Calculated properties

Crystal & Symmetry & Case & Functional & Remark & Work function Φ [eV] \\
\hline
Ba3LaO4 & C2/m & (010) surface, 5.7 Å film & BEEF-vdW & - & 2.54 \\
(100)-oriented Zr$_{2}$AuAg surface & I4/mmm & t$_{film}$ = 4.2 Å & HSE & - & 3.61 \\
(10-11)-oriented AuAg surface & P-3m1 & t$_{film}$ = 9.6 Å & r²SCAN & - & 4.74 \\
(100)-oriented YRh$_{2}$Sn surface & I4/mmm & t$_{film}$ = 6.7 Å & r²SCAN & - & 3.67 \\
WMo2ReS8 & Cm & two-dimensional structure, 1 monolayer & optB88-vdW & - & 4.32 \\
ZrMnGe & Pnma & (010) surface, 5.6 Å film & GGA-PBEsol & - & 4.09 \\
(110)-oriented VPtGa surface & I4mm & t$_{film}$ = 9.8 Å & HSEsol & - & 4.49 \\
(010)-oriented Sc$_{3}$TaNb$_{2}$C$_{6}$ surface & C2/m & t$_{film}$ = 4.8 Å & r²SCAN & - & 3.82 \\
(10-10)-oriented Hf$_{4}$CN$_{3}$ surface & P-3m1 & t$_{film}$ = 10.9 Å & r2SCAN+D3(BJ)-ATM & - & 3.55 \\
(100)-oriented ZrAuAl$_{2}$ surface & Cmcm & t$_{film}$ = 10.2 Å & AM05 & - & 3.97 \\
SrAuIn & Pnma & (100) surface, 11.5 Å film & r2SCAN+SOC & - & 3.81 \\
(101)-oriented Ti$_{4}$VBi$_{2}$ surface & I4/mcm & t$_{film}$ = 11.4 Å & GGA-PBEsol & - & 3.85 \\
(100)-oriented TiNiSi$_{2}$ surface & P4/nmm & t$_{film}$ = 10.7 Å & GGA-PBEsol & - & 4.52 \\
(110)-oriented V$_{5}$W$_{4}$Cr surface & P4/mmm & t$_{film}$ = 8.5 Å & HSE & - & 4.94 \\
(001)-oriented ScAu$_{4}$ surface & I4/m & t$_{film}$ = 8.1 Å & HSE & - & 4.30 \\
(010)-oriented Pd$_{13}$Ni$_{2}$ surface & P-1 & t$_{film}$ = 12.6 Å & r²SCAN & - & 4.80 \\
(010)-oriented Y$_{5}$ZrN$_{6}$ surface & C2/m & t$_{film}$ = 5.1 Å & r²SCAN & - & 2.27 \\
(101)-oriented Nb$_{5}$Cr$_{4}$Al surface & P4/mmm & t$_{film}$ = 12.2 Å & GGA-PBEsol & - & 4.01 \\
(110)-oriented Mg$_{5}$AgSn$_{4}$ surface & P4/mmm & t$_{film}$ = 4.7 Å & r²SCAN & - & 4.06 \\
(010)-oriented WGeAs surface & C2/m & t$_{film}$ = 8.1 Å & HISS & doubtful & 5.05 \\
(110)-oriented HfIr$_{5}$Al$_{4}$ surface & P4/mmm & t$_{film}$ = 4.2 Å & BEEF-vdW & - & 4.91 \\
(100)-oriented YCo$_{2}$Si$_{2}$ surface & I4/mmm & t$_{film}$ = 5.7 Å & vdW-DF3-opt2 & - & 4.40 \\
(10-10)-oriented Ca$_{6}$NiAs$_{2}$ surface & P-62m & t$_{film}$ = 13.6 Å & r2SCAN+rVV10 & - & 2.52 \\
(010)-oriented CaAg$_{3}$Ga$_{3}$ surface & P2$_{1}$/m & t$_{film}$ = 8.7 Å & HSE & - & 3.82 \\